Calculated properties

At the r2SCAN with spin-orbit coupling level, monoclinic TlAsSe2 in P21, monoclinic shows a valley splitting at the valence band maximum (r2SCAN) of 0.000 meV.